## monoclinic sodium lanthanum titanate (NaLaTi₂O₆) (No. 12)
DFT (r2SCAN) results
energy of formation: -3.24 eV per atom

## K3RbIn2Sb2 (Pm)
DFT (PBEsol) results
energy of formation: -0.31 eV per atom

## orthorhombic Mo₃Ru₄Al (No. 65)
DFT (PBEsol) results
energy of formation: -0.17 eV per atom

## tetragonal Fr₂MnI₄Cl₂ (No. 139)
hybrid DFT (HSE06) results
energy of formation: -1.20 eV per atom

## trigonal Ga₂AlAsBi₂ (No. 156)
DFT (r2SCAN) results
energy of formation: -0.11 eV per atom

## TaNbRu (Fmmm)
SevenNet-l3i5 (machine-learned potential) results
energy of formation: -0.16 eV per atom

## rhombohedral ordered In₀.₅Al₀.₅Y₂Zn (No. 166)
hybrid DFT (HSE06) results
energy of formation: -0.49 eV per atom

## monoclinic Mg₄CoNiO₆ (No. 12)
hybrid DFT (HSE06) results
energy of formation: -2.37 eV per atom

## Au3Cu (P4/mmm)
TPSS results
energy of formation: -0.03 eV per atom
experiment: Au3Cu (phase not stated): formation enthalpy = -16.1 kJ/mol (298 K)

## monoclinic Ag₂HgSnTeSe₃ (No. 8)
DFT (PBEsol) results
energy of formation: -0.17 eV per atom

## rhombohedral GdY₃Ir₆Ga₂ (No. 160)
hybrid DFT (HSE06) results
energy of formation: -0.93 eV per atom

## orthorhombic Ru₂CoAl₃ (No. 65)
SevenNet-l3i5 (machine-learned potential) results
energy of formation: -0.69 eV per atom